formula  space group  case  method  remark  surface energy σ [J/m²]  lab value
MgPd5Al4  P4/mmm  (110) surface, 4.3 Å film  HSE06 hybrid DFT  doubtful: it includes the strain energy of another functional's geometry  1.34  -
ordered AlP0.25As0.25Sb0.5 (11-20)  P3m1  8.3-Å-thick slab  HSE06 hybrid DFT  -  0.54  -
Ti3Ni2 (1 1 0)  P4/mmm  6.3-Å-thick slab  r2SCAN+rVV10  -  2.08  -
Cs2GeCl5Br (1 0 0)  I4mm  14.7-Å-thick slab  MS1  doubtful: it includes the strain energy of another functional's geometry  0.10  -
rutile titania (0 0 1)  -  5.9-Å-thick slab  rigid-ion Morse (force field)  doubtful  1.66  TiO2 (rutile, P42/mnm): mean surface energy 2.2 J/m² (surface enthalpy)
AuCu (1 0 0)  I41/amd  11.3-Å-thick slab  PET-OMAD-S (machine-learned potential)  -  1.46  -
Sc4CSn2 (0 0 1)  I4/mmm  22.2-Å-thick slab  r2SCAN+D3(BJ)-ATM  -  0.80  -
GdP5 (0 0 1)  P21/m  10.4-Å-thick slab  r2SCAN meta-GGA  doubtful: the cell's symmetry or starting geometry may have kept it from a lower structure  1.55  -
Nb4AlB  P4/mcc  (101) surface, 5.8 Å film  MACE-MPA-0 (machine-learned potential)  -  2.23  -
LiZrSe2  P-3m1  (10-10) surface, 9.6 Å film  mBEEF  doubtful: it includes the strain energy of another functional's geometry  0.47  -
Ti5AlPb2  I4/mcm  (101) surface, 11.6 Å film  HSE12s  doubtful: it includes the strain energy of another functional's geometry  1.64  -
Ti2RuNiGe2 (1 0 0)  Pmn21  7.6-Å-thick slab  HSE06 hybrid DFT  doubtful: it includes the strain energy of another functional's geometry  2.20  -
ordered Ge0.5Si0.5O2 (0 1 0)  Cmmm  6.1-Å-thick slab  rigid-ion Morse (force field)  -  1.68  -
Ca2YGa6 (10-10)  P6/mmm  12.7-Å-thick slab  DFT-LDA  -  1.23  -
Cs2OsO2Cl4 (1 0 0)  I4/mmm  3.6-Å-thick slab  HISS  doubtful: it includes the strain energy of another functional's geometry  0.13  -
Sc3NiZn2  P4/mmm  (110) surface, 6.8 Å film  DFT (PBEsol)  -  1.49  -
TiFeP  P-62m  (10-10) surface, 5.1 Å film  PET-OMat-S (machine-learned potential)  -  2.35  -
SrPtZn (10-10)  P-62m  6.3-Å-thick slab  r2SCAN meta-GGA  -  0.89  -
Mn6Co5Pt (0 0 1)  Immm  12.1-Å-thick slab  HSE06 hybrid DFT  doubtful: it includes the strain energy of another functional's geometry  1.15  -
LaZnPO  P4/nmm  (100) surface, 12.0 Å film  r2SCAN+rVV10  -  1.17  -
Ti4Al3 (0001)  P63/m  9.0-Å-thick slab  r2SCAN meta-GGA  -  1.88  -
Bi2Ge2O7  C2/m  (110) surface, 11.3 Å film  HSE06 hybrid DFT  -  0.43  -
Ti3Cu4Ge2 (10-10)  P-62m  21.2-Å-thick slab  HSE06 hybrid DFT  doubtful: it includes the strain energy of another functional's geometry  2.06  -
In4AlPSb4  Imm2  (100) surface, 6.7 Å film  HSE06 hybrid DFT  -  0.47  -